Calculated properties

At the r²SCAN level, Cd$_{Zr}$ in B1 ZrC (with 12.5% cadmium) shows a lattice constant a of 4.728 Å, a mean distance from the doped site to its 6 nearest neighbours of 2.448 Å and a change in volume per atom of 1.043 %.